Calculated properties

Calculations on Ta(NMe2)5 adsorbed on α-quartz SiO2(0001) with 9.7 geminal silanols per nm² (molecular adsorbate, areal density 0.70 nm⁻²) with HSE06-D3//r²SCAN+rVV10 (remark: the same calculation in r2SCAN+rVV10 missed its lab check) yield an E_ads (negative for stable adsorption) of -0.76 eV. Calculations on (3-aminopropyl)triethoxysilane adsorbed on amorphous HfO2 with 6.7 OH per nm² (coverage 0.42 per nm², intact) with rev-vdW-DF2//r²SCAN+rVV10 (remark: not checked against measurements; one small patch, and a learned potential made the glass) yield an E_ads (negative for stable adsorption) of -1.84 eV.